Computed values

vdW-DF3-opt1 gives AgGaS2 in R3m a ΔE relative to P3m1 of 38.43 meV per atom.
LDA predicts that ZrSSe in P21/m has a ΔE relative to P3m1 of 3.12 meV per atom.
LDA (VWN) predicts that HfZnN2 in I-42d (remark: doubtful: it includes the strain energy of another functional's geometry) has a ΔE relative to P3m1 of 115.1 meV per atom.